CrLiSe2 (space group R-3m, #166), (11-20) surface, 3.7 Å thick film by r²SCAN -> net moment 0.75 μB/atom
Ag3Pt (space group R-3m, #166), (11-20) surface, 7.0 Å thick film by WC -> work function 4.29 eV
AsBe2GeP3Si (space group P1, #1) by MACE-MPA-0+D3(BJ) (machine-learned potential) -> bulk modulus 96 GPa
NiSi2 (space group Fm-3m), Cr substituting for Ni, 1 in 16 by r²SCAN (remark: doubtful) -> density of states within about 0.4 eV of the Fermi level 0.267 states/eV per atom
Ca3Mg2Ag (space group P4/mmm), (110) surface, 10.5 Å film by HSE06 -> density of states within about 0.2 eV of the Fermi level 0.687 states/eV per atom
CoTa (space group P6_3/mmc, #194), (10-10) surface, 8.6 Å thick film by PBEsol -> surface energy 3.14 J/m2
Hf3Pt2Sc (space group Pmc2_1, #26) by PET-OMat-S (machine-learned potential) (remark: without LO-TO splitting) -> top optical phonon 232 cm-1
As2GeTe4 (space group R-3m, #166), Au_As defect, site fraction 1/8 by HSE06 -> computed gap between filled and empty levels 0.000 eV
AlBaGaTe4 (space group P4/nbm, #125), (100) surface, 4.2 Å thick film by r²SCAN -> electron affinity 3.30 eV
Y3Pd2Sn3 (space group P-62m), (10-10) surface, 19.6 Å film by PBEsol -> surface energy 1.42 J/m2
Ga3AlP4 (space group P-1), neutral P interstitial, 32-atom cell by r²SCAN (remark: doubtful: the moment doesn't fit the electron count, so bands are partly filled on this k-mesh) -> net spin moment of the cell 0.889 μB, largest spin moment on one atom 0.238 μB
CHfNZr (space group P3m1, #156), V_Zr⁰ defect (next to 3 C and 3 N), 32-atom supercell, referenced to the pure elements by PBEsol -> defect formation energy 7.11 eV
CoLaN3 (space group P-1, #2), (100) surface, 12.1 Å thick film by BLYP -> electron affinity 2.03 eV
Co2AlGe (space group P4/mmm), Si substituting for Ge, 1 in 8 by PBEsol -> density of states within about 0.4 eV of the Fermi level 0.565 states/eV per atom
CaNi3Cu2 (space group Cmmm) by BEEF-vdW -> density of states within about 0.4 eV of the Fermi level 0.944 states/eV per atom
IrPt2Sc4Zn (space group R-3m, #166) by r²SCAN -> density of states within about 0.4 eV of the Fermi level 0.508 states/eV per atom
CdHg2S3 (space group C2, #5), V_S⁰ defect (3-fold site), 24-atom supercell, referenced to the pure elements by HSE06+D3(BJ) (remark: doubtful: it includes the strain energy of another functional's geometry) -> defect formation energy 1.98 eV
CsTlCl2 (space group R3m) by PBEsol -> elastic constant C13 15.11 GPa, elastic constant C33 30.45 GPa, elastic constant C44 10.96 GPa, Poisson's ratio (Hill average) 0.339
InNb15 (space group Pm-3m, #221), V_Nb⁰ defect (site 2 of 4), cell size N_atoms = 32 by r2SCAN+D3(BJ)-ATM -> density of states within about 0.4 eV of the Fermi level 1.032 states/eV per atom
B6CrV2 (space group P6/mmm, #191), Nb_V defect, site fraction 1/12 by PBEsol -> substitution energy 0.43 eV
O4SrU (space group R-3m, #166), (11-20) surface, 5.8 Å thick film by PBEsol -> electron affinity 2.92 eV
Al8C3N4 (space group R-3m, #166), H_N defect (site 2 of 2), site fraction 1/12 by HSE06 -> substitution energy 4.79 eV
AsGa3InSb3 (space group Cm, #8), (010) surface, 11.0 Å thick film by HSE06 (remark: doubtful: it includes the strain energy of another functional's geometry) -> surface energy 0.30 J/m2
Ag2AlZn5 (space group I4/mmm, #139), In_Zn defect (next to 4 Ag, 2 Al and 6 Zn), site fraction 1/20 by r²SCAN -> density of states within about 0.4 eV of the Fermi level 0.285 states/eV per atom